{"formula": "α-cristobalite SiO2(101) surface with 4.9 single silanols/nm²", "case": "etch step (*O)3Si(SH) + H2O(g) → (*O)3Si(OH) + H2S(g) (H2O replacing SH), periodic slab with a lateral area of 1.63 nm²", "xc": "r2SCAN+rVV10", "Si-O distance at the transition state (a bond that the reaction forms) [Å]": 1.76, "S-H distance at the transition state (a bond that the reaction forms) [Å]": 1.96, "O-H distance at the transition state (a bond that the reaction breaks) [Å]": 1.03, "Si-S distance at the transition state (a bond that the reaction breaks) [Å]": 2.63}
{"formula": "amorphous Si3N4 with 4.3 NH2 and 4.3 NH per nm²", "case": "etch step (*N)Si(OH)3 + H2O(g) → *NH + Si(OH)4(g) (H2O breaking the last Si-N back bond; once the site has reacted with 2 H2O), at the Si that starts bonded to O at 1.62, O at 1.64, O at 1.64 and N at 1.75 Å, whose 1.75 Å bond breaks, 1.16 nm² cell", "xc": "r2SCAN+rVV10", "remark": "one patch of a glass that a learned potential made; one site of one small amorphous model; the surface is metastable, as it has a lower form", "Si-O distance at the transition state (a bond that the reaction forms) [Å]": 1.89, "N-H distance at the transition state (a bond that the reaction forms) [Å]": 1.35, "O-H distance at the transition state (a bond that the reaction breaks) [Å]": 1.17, "Si-N distance at the transition state (a bond that the reaction breaks) [Å]": 2.00, "lower bound on the transition state's imaginary frequency [cm-1]": 989}
{"formula": "amorphous Al2O3 with 7.2 OH per nm²", "case": "reaction SiCl4 → SiCl3* + Cl*, 1.11 nm² cell", "xc": "r2SCAN+rVV10", "remark": "one patch of a glass that a learned potential made; other bonds change too; the slab has a lower form", "Si-O distance at the transition state (a bond that the reaction forms) [Å]": 1.68, "Cl-Al distance at the transition state (a bond that the reaction forms) [Å]": 2.98, "Si-Cl distance at the transition state (a bond that the reaction breaks) [Å]": 2.73, "lower bound on the transition state's imaginary frequency [cm-1]": 97}
{"formula": "(2×1) Si0.5Ge0.5(100) with one hydrogen atom chemisorbed on each atom of the surface dimers", "case": "etch step (*Ge)2(*GeH)Si(OH) + H2O(g) → (*Ge)(*GeH)Si(OH)2 + *GeH (H2O breaking the Si-Ge back bond), reacting Si: initial d(Si-O) = 1.66 Å, d(Si-Ge) = 2.39, 2.39, 2.46 Å, 2.39 Å bond broken, 1.22 nm² supercell", "xc": "r2SCAN+rVV10", "remark": "one random arrangement of the alloy", "Si-O distance at the transition state (a bond that the reaction forms) [Å]": 1.82, "Ge-H distance at the transition state (a bond that the reaction forms) [Å]": 2.07, "O-H distance at the transition state (a bond that the reaction breaks) [Å]": 1.04, "Si-Ge distance at the transition state (a bond that the reaction breaks) [Å]": 3.20}
{"formula": "amorphous WO3 with 4.1 OH per nm² (a model of tungsten's native oxide)", "case": "reaction SiMe3(NMe2) → SiMe3* + NMe2* (SiMe3(NMe2) = (dimethylamino)trimethylsilane), 1.46 nm² cell", "xc": "r2SCAN+rVV10", "remark": "one patch of a glass that a learned potential made", "Si-O distance at the transition state (a bond that the reaction forms) [Å]": 1.82, "N-W distance at the transition state (a bond that the reaction forms) [Å]": 2.10, "Si-N distance at the transition state (a bond that the reaction breaks) [Å]": 2.34, "lower bound on the transition state's imaginary frequency [cm-1]": 156}
{"formula": "Cu (111), bare", "case": "reaction Si(nBu)(OH)3 → Si(nBu)(OH)2* + OH* (Si(nBu)(OH)3 = butyltrihydroxysilane), lateral cell area: 0.88 nm²", "xc": "r2SCAN+rVV10", "Si-O distance at the transition state (a bond that the reaction breaks) [Å]": 2.10, "lower bound on the transition state's imaginary frequency [cm-1]": 71}
{"formula": "(111)-oriented silicon in which every top surface atom carries one H atom", "case": "etch step (*Si)3Si(OH) + H2O(g) → (*Si)2Si(OH)2 + *SiH (H2O breaking the Si-Si back bond), periodic slab with a lateral area of 1.15 nm²", "xc": "r2SCAN+rVV10", "Si-O distance at the transition state (a bond that the reaction forms) [Å]": 1.79, "Si-H distance at the transition state (a bond that the reaction forms) [Å]": 1.83, "O-H distance at the transition state (a bond that the reaction breaks) [Å]": 1.12, "Si-Si distance at the transition state (a bond that the reaction breaks) [Å]": 3.21, "lower bound on the transition state's imaginary frequency [cm-1]": 580}
{"formula": "a-HfO2 slab with 6.7 surface OH per nm²", "case": "reaction C3H9Si* + H2O → C3H10OSi + H* at a full inhibitor layer of hexamethyldisilazane (bound by SiMe3(NHSiMe3) + H* → SiC3H9* + SiC3H11N; 2.5 per nm²), lateral cell area: 1.19 nm²", "xc": "r2SCAN+rVV10", "remark": "one patch of a glass that a learned potential made", "Si-O distance at the transition state (a bond that the reaction forms) [Å]": 2.01, "H-O distance at the transition state (a bond that the reaction forms) [Å]": 1.01, "O-H distance at the transition state (a bond that the reaction breaks) [Å]": 1.55, "Si-O distance at the transition state (a bond that the reaction breaks) [Å]": 1.82, "lower bound on the transition state's imaginary frequency [cm-1]": 175}